Simulation summary

1. interfacial B at coincident W(001)/TiN(001), areal solute density 1/0.80 nm⁻², commensurate 8:9 surface cells, θ = 45°, ε(TiN) = -0.2%, -0.2%: DFT-PBEsol (remark: the same calculation in r2SCAN missed its lab check; an idealized interface, with no sites tried inside the TiN) Rice-Wang change in work of separation per solute atom, solute on the W fracture surface (negative if embrittling) 0.21 eV
2. bare TiN(100) surface relative to an amorphous Si3N4 surface with NH2 and NH densities of 4.3 and 4.3 nm⁻², initial uptake of (1-ethyl-1,4-cyclohexadiene)(ethylbenzene)ruthenium after the inhibitor acetylacetone (enol) (100 Pa; a layer with a one-molecule gap in each cell wherever it stays), at 10 Pa precursor: transition-state theory on r2SCAN+rVV10 (no better than guessing on published processes) (remark: this method missed its lab check on sticking probabilities; first steps on ideal surfaces, not a film's selectivity; one patch of a glass that a learned potential made; the slab has a lower form; this approach missed its lab check on selectivity; uptake on Si3N4 is rough; uptake on TiN(100) is rough) log₁₀ of the uptake-rate ratio of TiN(100) to Si3N4 at 250 °C -6.5, log₁₀ of the uptake-rate ratio of TiN(100) to Si3N4 at 350 °C -5.9
3. amorphous HfO2, one Kr atom: PBE0-D3(BJ) on r2SCAN+rVV10 geometries (remark: not checked against measurements; a learned potential made the glass) ΔE_sol (free gas → lowest-energy site, negative if exothermic, median over 5 cells) 2.13 eV
4. gas-phase reaction Ag(OMe) → Ag + OMe: CCSD(T)//PBE0-D3(BJ) (remark: not checked against measurements) reaction enthalpy for bond cleavage at 298 K 176.0 kJ/mol
5. ZrO2 (Pca2₁), (001) film, ε_biax = +1%, homogeneous ferroelectric switching with a tetragonal intermediate structure: r2SCAN+rVV10 volume per cation site at the transition state 34.49 Å^3, calculated energy gap (at the transition state) 4.72 eV
6. non-crystalline In-Ga oxide of metal composition In:Ga = 1:1, In atom (neighbours O at 2.09, 2.14, 2.18, 2.19, 2.28 and 2.35 Å; nearest metal Ga at 3.02 Å; 5.27 Å from the defect) at an O vacancy (charge +1; the missing O was bonded to 3 In; nearest metals In at 2.0 Å, In at 2.1 Å, In at 2.5 Å, Ga at 3.4 Å and In at 3.4 Å): DFT-r2SCAN (remark: not checked against measurements; a learned potential made the glass; this method's Ga and In couplings were 30 to 70% too small in two measured radicals; the isotropic part lacks core polarization; this form is never the stable one in HSE06) ¹¹⁵In hyperfine tensor average (Axx + Ayy + Azz)/3 39.5 MHz, weakest principal hyperfine coupling to the indium-115 nucleus 38.7 MHz, middle eigenvalue of the In-115 hyperfine matrix (ordered by magnitude) 38.9 MHz, ¹¹⁵In A-tensor principal value (largest by absolute value) 41.0 MHz
7. gaseous OMCTS, name: octamethylcyclotetrasiloxane: ωB97M-V without VV10//ωB97X-D3(BJ) molecular dipole moment 0.00 D, rotationally averaged electronic polarisability in the static limit 28.8 Å^3
8. clean (0001) facet of Ru, reaction Hf(NEtMe)4 → C12H31HfN4* + H* (by C-H scission; Hf(NEtMe)4 = tetrakis(ethylmethylamido)hafnium) at a full inhibitor layer of acetylacetone (enol) (bound by Hacac → C5H7O2* + ½ H2; 2.5 per nm²), lateral cell area: 1.57 nm²: r2SCAN+rVV10 (remark: not checked against measurements; a product has no bond to the surface, and might desorb; the inhibitors move aside, over an unknown barrier) reaction energy to the adsorbed products, relative to the separated reactants -0.11 eV
9. sinoite (disilicon dinitride oxide), complex of a Si vacancy and a H interstitial defect, charge -2, spin 1/2, about C1 symmetry, nucleus: Si with 3 N at 1.63 to 1.77 Å and 1 O at 1.67 Å, 4.58 Å from the atom with the most spin: DFT-HSE06 net unpaired spin inside the atomic Voronoi polyhedron 0.004 electrons, Ns↑ − Ns↓ in the atom's PAW sphere 0.001 electrons, spin-up minus spin-down p occupation in the atom's PAW sphere 0.001 electrons, integrated d spin density inside the atomic PAW sphere 0.001 electrons
10. oxygen vacancy complexed with chlorine in the vicinity of the interface of amorphous Al2O3 with bixbyite-type In2O3(001), site in bixbyite In2O3, depth 7.3 Å, origin at interface 1: DFT-r2SCAN (remark: one site in one model; shallow levels aren't counted) thermodynamically stable charge state for all Fermi levels in the gap of bixbyite In2O3 1 e
11. thiophene adsorbed on 4H-SiC(0001), with one OH on each top Si atom, coverage 1.02 per nm², intact: ωB97M-V//r2SCAN+rVV10 (remark: not checked against measurements; an idealized termination) adsorption energy E_ads (negative = exothermic) -0.46 eV
12. Cu(C2H5)(ads) → Cu(C2H4)(ads) + H(ads) on Al-terminated θ-phase CuAl2(001): rev-vdW-DF2 (remark: this method missed its lab check; the barrier may be too low, as DFT didn't follow the whole path) energy barrier for the surface reaction from the adsorbed initial state 0.83 eV